## 3C-SiC (space group F-43m), Pb on C's site, neutral, 1e20 defects/cm³
r2SCAN + T-matrix and Boltzmann transport results
remark: this method missed its lab check
mean defect-induced phonon scattering rate at 2 THz: 9.7 ns⁻¹
mean defect-induced phonon scattering rate at 3 THz: 1100 ns⁻¹
mean defect-induced phonon scattering rate at 4 THz: 120 ns⁻¹
mean defect-induced phonon scattering rate at 6 THz: 51 ns⁻¹
mean defect-induced phonon scattering rate at 8 THz: 120 ns⁻¹
mean defect-induced phonon scattering rate at 12 THz: 120 ns⁻¹

## carbon (space group Fd-3m), Cu on a lattice site (Cu_C), defect density 1e20 cm-3, -1 charge state, 2 unpaired spins, electron-phonon scattering not included
PBEsol (partly with r2SCAN force constants) + T-matrix and Boltzmann transport results
remark: the same calculation in r2SCAN missed its lab check on dopants that give free carriers; leaves out scattering by the defect's spin or reorientation; rough, as its spin state depends on the k-points
mean defect-induced phonon scattering rate at 4 THz: 7.3 ns⁻¹
mean defect-induced phonon scattering rate at 6 THz: 480 ns⁻¹
mean defect-induced phonon scattering rate at 8 THz: 410 ns⁻¹
mean defect-induced phonon scattering rate at 12 THz: 190 ns⁻¹
mean defect-induced phonon scattering rate at 16 THz: 150 ns⁻¹
mean defect-induced phonon scattering rate at 24 THz: 120 ns⁻¹

## gallium monophosphide, Na-on-Ga substitution (Na_Ga), defect charge -2, concentration 1e20 cm⁻³, carrier-phonon scattering not included
HSE06 (partly with r2SCAN force constants) + T-matrix and Boltzmann transport results
remark: the same calculation in r2SCAN missed its lab check on dopants that give free carriers; the defect's scattering is probably a little low
mean defect-induced phonon scattering rate at 0.5 THz: 0.051 ns⁻¹
mean defect-induced phonon scattering rate at 1 THz: 0.97 ns⁻¹
mean defect-induced phonon scattering rate at 1.5 THz: 8.0 ns⁻¹
mean defect-induced phonon scattering rate at 2 THz: 110 ns⁻¹
mean defect-induced phonon scattering rate at 3 THz: 89 ns⁻¹

## c-boron monoarsenide, C-on-As substitution (C_As), defect charge -1, concentration 1e20 cm⁻³, carrier-phonon scattering not included
r2SCAN + T-matrix and Boltzmann transport results
remark: this method missed its lab check on dopants that give free carriers
mean defect-induced phonon scattering rate at 1.5 THz: 0.15 ns⁻¹
mean defect-induced phonon scattering rate at 2 THz: 0.45 ns⁻¹
mean defect-induced phonon scattering rate at 3 THz: 2.1 ns⁻¹
mean defect-induced phonon scattering rate at 4 THz: 8.5 ns⁻¹
mean defect-induced phonon scattering rate at 6 THz: 47 ns⁻¹
mean defect-induced phonon scattering rate at 8 THz: 67 ns⁻¹

## indium monophosphide, Sb-on-In substitution (Sb_In), defect charge +2, concentration 1e20 cm⁻³, carrier-phonon scattering not included
PBEsol (partly with r2SCAN force constants) + T-matrix and Boltzmann transport results
remark: the same calculation in r2SCAN missed its lab check on dopants that give free carriers; the defect's scattering is probably a little low
mean defect-induced phonon scattering rate at 0.5 THz: 0.0075 ns⁻¹
mean defect-induced phonon scattering rate at 1 THz: 0.16 ns⁻¹
mean defect-induced phonon scattering rate at 1.5 THz: 8.2 ns⁻¹
mean defect-induced phonon scattering rate at 2 THz: 47 ns⁻¹
mean defect-induced phonon scattering rate at 3 THz: 15 ns⁻¹

## elemental silicon, Nb on a lattice site (Nb_Si), defect density 1e20 cm-3, -1 charge state, 2 unpaired spins, electron-phonon scattering not included
PBEsol (partly with r2SCAN force constants) + T-matrix and Boltzmann transport results
remark: the same calculation in r2SCAN missed its lab check on dopants that give free carriers; leaves out scattering by the defect's spin or reorientation; from a small supercell, whose images affect the defect strongly
mean defect-induced phonon scattering rate at 1 THz: 0.68 ns⁻¹
mean defect-induced phonon scattering rate at 1.5 THz: 8.1 ns⁻¹
mean defect-induced phonon scattering rate at 2 THz: 450 ns⁻¹
mean defect-induced phonon scattering rate at 3 THz: 210 ns⁻¹
mean defect-induced phonon scattering rate at 4 THz: 150 ns⁻¹
mean defect-induced phonon scattering rate at 6 THz: 120 ns⁻¹

## alpha-aluminum(III) oxide (space group R-3c), F-on-O substitution (F_O), q = -1, F relaxed off-site to a vacancy–interstitial-like geometry, no electron–phonon scattering, defect density 1e20 cm⁻³
r2SCAN + T-matrix and Boltzmann transport results
remark: this method missed its lab check on dopants that give free carriers; the defect's scattering is probably a little low
mean defect-induced phonon scattering rate at 2 THz: 12 ns⁻¹
mean defect-induced phonon scattering rate at 3 THz: 300 ns⁻¹
mean defect-induced phonon scattering rate at 4 THz: 120 ns⁻¹
mean defect-induced phonon scattering rate at 6 THz: 170 ns⁻¹
mean defect-induced phonon scattering rate at 8 THz: 140 ns⁻¹
mean defect-induced phonon scattering rate at 12 THz: 170 ns⁻¹

## gallium(III) antimonide, Zn-on-Ga substitution (Zn_Ga), defect charge -1, concentration 1e20 cm⁻³, carrier-phonon scattering not included
HSE06 (partly with r2SCAN force constants) + T-matrix and Boltzmann transport results
remark: the same calculation in r2SCAN missed its lab check on dopants that give free carriers; the defect's scattering is probably a little low
mean defect-induced phonon scattering rate at 0.5 THz: 0.0095 ns⁻¹
mean defect-induced phonon scattering rate at 1 THz: 0.21 ns⁻¹
mean defect-induced phonon scattering rate at 1.5 THz: 3.9 ns⁻¹
mean defect-induced phonon scattering rate at 2 THz: 11 ns⁻¹
mean defect-induced phonon scattering rate at 3 THz: 1.6 ns⁻¹

## c-diindium trioxide, C-on-O substitution (C_O), net charge -1, 1 unpaired e⁻, 1E20 defects/cc, free-carrier scattering omitted
HSE06 (partly with r2SCAN force constants) + T-matrix and Boltzmann transport results
remark: the same calculation in r2SCAN missed its lab check on dopants that give free carriers; the defect's scattering is probably a little low; leaves out scattering by the defect's spin or reorientation; the change in the bonds probably reaches beyond the atoms calculated
mean defect-induced phonon scattering rate at 0.5 THz: 0.028 ns⁻¹
mean defect-induced phonon scattering rate at 1 THz: 0.44 ns⁻¹
mean defect-induced phonon scattering rate at 1.5 THz: 2.4 ns⁻¹
mean defect-induced phonon scattering rate at 2 THz: 8.9 ns⁻¹
mean defect-induced phonon scattering rate at 3 THz: 42 ns⁻¹
mean defect-induced phonon scattering rate at 4 THz: 43 ns⁻¹

## alpha-gallium sesquioxide (space group R-3c), Al-on-Ga substitution (Al_Ga), neutral defects at 1e20 cm⁻³
HSE06 (partly with r2SCAN force constants) + T-matrix and Boltzmann transport results
remark: the same calculation in r2SCAN missed its lab check
mean defect-induced phonon scattering rate at 1.5 THz: 0.12 ns⁻¹
mean defect-induced phonon scattering rate at 2 THz: 0.42 ns⁻¹
mean defect-induced phonon scattering rate at 3 THz: 2.9 ns⁻¹
mean defect-induced phonon scattering rate at 4 THz: 15 ns⁻¹
mean defect-induced phonon scattering rate at 6 THz: 47 ns⁻¹
mean defect-induced phonon scattering rate at 8 THz: 52 ns⁻¹

## gallium monoarsenide, interstitial Mg atom (Mg_i), defect charge +2, concentration 1e20 cm⁻³, carrier-phonon scattering not included
r2SCAN + T-matrix and Boltzmann transport results
remark: this method missed its lab check on dopants that give free carriers; the defect's scattering is probably a little low
mean defect-induced phonon scattering rate at 0.5 THz: 0.0068 ns⁻¹
mean defect-induced phonon scattering rate at 1 THz: 0.17 ns⁻¹
mean defect-induced phonon scattering rate at 1.5 THz: 1.7 ns⁻¹
mean defect-induced phonon scattering rate at 2 THz: 22 ns⁻¹
mean defect-induced phonon scattering rate at 3 THz: 58 ns⁻¹
mean defect-induced phonon scattering rate at 4 THz: 77 ns⁻¹

## aluminium arsenide, P-on-As substitution (P_As), neutral defects at 1e20 cm⁻³
HSE06 (partly with r2SCAN force constants) + T-matrix and Boltzmann transport results
remark: the same calculation in r2SCAN missed its lab check
mean defect-induced phonon scattering rate at 0.5 THz: 0.0056 ns⁻¹
mean defect-induced phonon scattering rate at 1 THz: 0.094 ns⁻¹
mean defect-induced phonon scattering rate at 1.5 THz: 0.53 ns⁻¹
mean defect-induced phonon scattering rate at 2 THz: 2.0 ns⁻¹
mean defect-induced phonon scattering rate at 3 THz: 18 ns⁻¹
mean defect-induced phonon scattering rate at 4 THz: 50 ns⁻¹

## rutile SnO2 (space group P42/mnm), V on Sn's site, charge +1, no free-carrier scattering, 1e20 defects/cm³
HSE06 (partly with r2SCAN force constants) + T-matrix and Boltzmann transport results
remark: the same calculation in r2SCAN missed its lab check on dopants that give free carriers; the defect's scattering is probably a little low; the change in the bonds probably reaches beyond the atoms calculated; rough, as an atom is too loosely held to be harmonic
mean defect-induced phonon scattering rate at 1.5 THz: 1.6 ns⁻¹
mean defect-induced phonon scattering rate at 2 THz: 4.7 ns⁻¹
mean defect-induced phonon scattering rate at 3 THz: 42 ns⁻¹
mean defect-induced phonon scattering rate at 4 THz: 67 ns⁻¹
mean defect-induced phonon scattering rate at 6 THz: 56 ns⁻¹
mean defect-induced phonon scattering rate at 8 THz: 110 ns⁻¹

## gallium mononitride, S-on-N substitution (S_N), defect charge +1, concentration 1e20 cm⁻³, carrier-phonon scattering not included
PBEsol (partly with r2SCAN force constants) + T-matrix and Boltzmann transport results
remark: the same calculation in r2SCAN missed its lab check on dopants that give free carriers; the defect's scattering is probably a little low
mean defect-induced phonon scattering rate at 1 THz: 0.023 ns⁻¹
mean defect-induced phonon scattering rate at 1.5 THz: 0.15 ns⁻¹
mean defect-induced phonon scattering rate at 2 THz: 0.64 ns⁻¹
mean defect-induced phonon scattering rate at 3 THz: 11 ns⁻¹
mean defect-induced phonon scattering rate at 4 THz: 76 ns⁻¹
mean defect-induced phonon scattering rate at 6 THz: 37 ns⁻¹

## aluminium nitride, B-on-N substitution (B_N), q = +4, B relaxed off-site to a vacancy–interstitial-like geometry, no electron–phonon scattering, defect density 1e20 cm⁻³
r2SCAN + T-matrix and Boltzmann transport results
remark: this method missed its lab check on dopants that give free carriers; the defect's scattering is probably a little low
mean defect-induced phonon scattering rate at 2 THz: 1.7 ns⁻¹
mean defect-induced phonon scattering rate at 3 THz: 10 ns⁻¹
mean defect-induced phonon scattering rate at 4 THz: 89 ns⁻¹
mean defect-induced phonon scattering rate at 6 THz: 270 ns⁻¹
mean defect-induced phonon scattering rate at 8 THz: 260 ns⁻¹
mean defect-induced phonon scattering rate at 12 THz: 250 ns⁻¹

## cubic aluminum monophosphide, Cl-on-P substitution (Cl_P), defect charge +2, concentration 1e20 cm⁻³, carrier-phonon scattering not included
PBEsol (partly with r2SCAN force constants) + T-matrix and Boltzmann transport results
remark: the same calculation in r2SCAN missed its lab check on dopants that give free carriers; the defect's scattering is probably a little low
mean defect-induced phonon scattering rate at 1 THz: 0.34 ns⁻¹
mean defect-induced phonon scattering rate at 1.5 THz: 2.2 ns⁻¹
mean defect-induced phonon scattering rate at 2 THz: 12 ns⁻¹
mean defect-induced phonon scattering rate at 3 THz: 94 ns⁻¹
mean defect-induced phonon scattering rate at 4 THz: 35 ns⁻¹
mean defect-induced phonon scattering rate at 6 THz: 50 ns⁻¹

## MgO (space group Fm-3m), Ge on Mg's site, charge +2, no free-carrier scattering, 1e20 defects/cm³
PBEsol (partly with r2SCAN force constants) + T-matrix and Boltzmann transport results
remark: the same calculation in r2SCAN missed its lab check on dopants that give free carriers; the defect's scattering is probably a little low
mean defect-induced phonon scattering rate at 2 THz: 0.58 ns⁻¹
mean defect-induced phonon scattering rate at 3 THz: 3.6 ns⁻¹
mean defect-induced phonon scattering rate at 4 THz: 19 ns⁻¹
mean defect-induced phonon scattering rate at 6 THz: 160 ns⁻¹
mean defect-induced phonon scattering rate at 8 THz: 100 ns⁻¹
mean defect-induced phonon scattering rate at 12 THz: 140 ns⁻¹

## IGZO (space group R3m), Na-on-In substitution (Na_In), ordered cell, defect charge -2, defect density 1e20 cm⁻³, scattering by free carriers not included
PBEsol (partly with r2SCAN force constants) + T-matrix and Boltzmann transport results
remark: the same calculation in r2SCAN missed its lab check on dopants that give free carriers; the defect's scattering is probably a little low; the change in the bonds probably reaches beyond the atoms calculated; the real, disordered material conducts heat much less well
mean defect-induced phonon scattering rate at 0.5 THz: 0.048 ns⁻¹
mean defect-induced phonon scattering rate at 1 THz: 0.65 ns⁻¹
mean defect-induced phonon scattering rate at 1.5 THz: 2.7 ns⁻¹
mean defect-induced phonon scattering rate at 2 THz: 6.0 ns⁻¹
mean defect-induced phonon scattering rate at 3 THz: 45 ns⁻¹
mean defect-induced phonon scattering rate at 4 THz: 55 ns⁻¹

## zinc blende boron nitride, substitutional Zn impurity at the B site, -1 charge state, 1 × 10²⁰ defects per cm³, excluding phonon scattering by free carriers
HSE06 (partly with r2SCAN force constants) + T-matrix and Boltzmann transport results
remark: the same calculation in r2SCAN missed its lab check on dopants that give free carriers; the defect's scattering is probably a little low
mean defect-induced phonon scattering rate at 3 THz: 0.69 ns⁻¹
mean defect-induced phonon scattering rate at 4 THz: 3.3 ns⁻¹
mean defect-induced phonon scattering rate at 6 THz: 140 ns⁻¹
mean defect-induced phonon scattering rate at 8 THz: 290 ns⁻¹
mean defect-induced phonon scattering rate at 12 THz: 66 ns⁻¹
mean defect-induced phonon scattering rate at 16 THz: 97 ns⁻¹

## bromellite (beryllium monoxide), H-on-O substitution (H_O), q = -1, H relaxed off-site to a vacancy–interstitial-like geometry, no electron–phonon scattering, defect density 1e20 cm⁻³
r2SCAN + T-matrix and Boltzmann transport results
remark: this method missed its lab check on dopants that give free carriers; the defect's scattering is probably a little low
mean defect-induced phonon scattering rate at 3 THz: 2.3 ns⁻¹
mean defect-induced phonon scattering rate at 4 THz: 9.2 ns⁻¹
mean defect-induced phonon scattering rate at 6 THz: 84 ns⁻¹
mean defect-induced phonon scattering rate at 8 THz: 120 ns⁻¹
mean defect-induced phonon scattering rate at 12 THz: 150 ns⁻¹
mean defect-induced phonon scattering rate at 16 THz: 170 ns⁻¹

## indium monoarsenide, Sb-on-In substitution (Sb_In), defect charge +2, concentration 1e20 cm⁻³, carrier-phonon scattering not included
PBEsol (partly with r2SCAN force constants) + T-matrix and Boltzmann transport results
remark: the same calculation in r2SCAN missed its lab check on dopants that give free carriers; the defect's scattering is probably a little low; the host's gap nearly or wholly closes in this functional
mean defect-induced phonon scattering rate at 0.5 THz: 0.014 ns⁻¹
mean defect-induced phonon scattering rate at 1 THz: 1.2 ns⁻¹
mean defect-induced phonon scattering rate at 1.5 THz: 50 ns⁻¹
mean defect-induced phonon scattering rate at 2 THz: 38 ns⁻¹

## zinc-blende GeSi (space group F-43m), Se on Ge's site, ordered model, charge +1, 1 unpaired electron, no free-carrier scattering, 1e20 defects/cm³
PBEsol (partly with r2SCAN force constants) + T-matrix and Boltzmann transport results
remark: the same calculation in r2SCAN missed its lab check on dopants that give free carriers; leaves out scattering by the defect's spin or reorientation; from a small supercell, whose images affect the defect strongly; the real, disordered material conducts heat much less well
mean defect-induced phonon scattering rate at 0.5 THz: 0.054 ns⁻¹
mean defect-induced phonon scattering rate at 1 THz: 1.0 ns⁻¹
mean defect-induced phonon scattering rate at 1.5 THz: 7.3 ns⁻¹
mean defect-induced phonon scattering rate at 2 THz: 52 ns⁻¹
mean defect-induced phonon scattering rate at 3 THz: 41 ns⁻¹
mean defect-induced phonon scattering rate at 4 THz: 33 ns⁻¹

## wurtzite ZnO (space group P63mc), C on O's site, neutral, 2 unpaired electrons, 1e20 defects/cm³
r2SCAN + T-matrix and Boltzmann transport results
remark: this method missed its lab check; leaves out scattering by the defect's spin or reorientation; the change in the bonds probably reaches beyond the atoms calculated; the longest shear waves are probably too slow
mean defect-induced phonon scattering rate at 0.5 THz: 0.18 ns⁻¹
mean defect-induced phonon scattering rate at 1 THz: 1.9 ns⁻¹